| Formula | Case | Method | Remark | ΔE_seg(Ce) relative to the middle of the film, < 0 if favorable [eV per Ce] |
|---|---|---|---|---|
| m-ZrO2 (-111) slab in vacuum (P21/c, 6 cation layers) | unpassivated, 1 Ce on Zr sites per 44 Å² surface cell, dopants in the subsurface cation layer | r²SCAN+rVV10 | this method missed its lab check | -0.030 |